{"compound": "Fr2KBiH2F4", "space_group": "I4/mmm", "method": "PET-MAD-S 1.6 (machine-learned potential)", "volume per atom [Å³ per atom]": 22.8}